DFT results

A nearest-neighbor F_O–Mg_Zr pair in monoclinic zirconium dioxide (P21/c, No. 14) was studied in DFT (r2SCAN) (remark: the host may rearrange around F_O–Mg_Zr(+1)), where its ε(+/-) − Ev equals 0.36 eV.

The O_i defect in strontium gallate (P21/c, No. 14) was studied in r2SCAN with HSE06 band edges (remark: further charges may be stable), where its ε(+/0) − Ev equals 1.00 eV, its donor ionization energy (+/0) equals 3.53 eV, its ε(0/2-) − Ev equals 2.42 eV and its Ec − ε(0/2-) equals 2.11 eV.

The V_Tc defect in Tc3Se4I (P21/c, No. 14) (atomic position 4e: 0.04, 0.06, 0.66) was studied in hybrid DFT (HSE06) (remark: further charges may be stable), where its ε(+/0) − Ev equals 0.14 eV, its donor ionization energy (+/0) equals 1.31 eV, its acceptor ionization energy (0/-) equals 0.74 eV, its Ec − ε(0/-) equals 0.70 eV, its ε(-/2-) − Ev equals 1.26 eV and its Ec − ε(-/2-) equals 0.19 eV.

Zr on Si's site next to interstitial Cu in alpha-quartz SiO2 (P3221) was studied in PBE0, where its ε(2+/+) − Ev equals 1.87 eV.

Within DD-RSH-CAM, the I_Se defect in CuAuSe4 (P21/m, No. 11) (atomic position 2e: 0.65, 0.25, 0.07) (remark: further charges may be stable) is found to have an ε(+/0) − Ev of 0.38 eV and a donor ionization energy (+/0) of 0.02 eV.

Within hybrid DFT (HSE06), Zn on Sb's site in ZnSb2O4 (P42/mbc) (remark: further charges may be stable) is found to have an ε(+/-) − Ev of 0.84 eV and an Ec − ε(+/-) of 2.79 eV.

Within DD-RSH-CAM, the V_F defect in double perovskite Cs2NaScF6 is found to have an ε(+/0) − Ev of 9.62 eV, a donor ionization energy (+/0) of 3.65 eV, an acceptor ionization energy (0/-) of 11.54 eV and an Ec − ε(0/-) of 1.73 eV.

The V_O defect in CuGaOS (P21/c, No. 14) was studied in r2SCAN with HSE06 band edges, where its acceptor ionization energy (0/-) equals 1.22 eV and its Ec − ε(0/-) equals 0.12 eV.